Calculated properties

FrTlCl3 (francium thallium chloride) (space group Fm-3m), (110)-oriented surface, t_film = 7.8 Å by PBEsol -> surface energy 0.11 J/m²
Ti-Fe-Al compound Ti4Fe5Al (space group P4/mmm), (110)-oriented surface, t_film = 4.1 Å by PBEsol (remark: doubtful) -> surface energy 2.56 J/m²
Zr-Al compound Zr4Al (space group I4/m), (110)-oriented surface, t_film = 9.9 Å by vdW-DF3-opt1 (remark: doubtful: it includes the strain energy of another functional's geometry) -> surface energy 2.13 J/m²
La3Au2Si4 (lanthanum gold silicide) (space group C2/m), (001)-oriented surface, t_film = 8.3 Å by PET-OMAD-S (machine-learned potential) -> surface energy 0.84 J/m²
Ca-Ni-Sn compound Ca3Ni2Sn4 (space group C2/m), (010)-oriented surface, t_film = 6.8 Å by r²SCAN (remark: doubtful: the cell's symmetry or starting geometry may have kept it from a lower structure) -> surface energy 0.94 J/m²
Mg4ZnIn5 (space group P-1), (100) surface, 10.1 Å film by HSE06 (remark: doubtful: it includes the strain energy of another functional's geometry) -> surface energy 0.58 J/m²
Ti4Co5Ag (space group P4/mmm), (110) surface, 6.3 Å film by PET-OMat-S (machine-learned potential) -> surface energy 1.80 J/m²
Pt-Ni-Ag compound Pt2NiAg (space group P4/mmm), (110)-oriented surface, t_film = 7.7 Å by r²SCAN (remark: doubtful: it includes the strain energy of another functional's geometry) -> surface energy 1.84 J/m²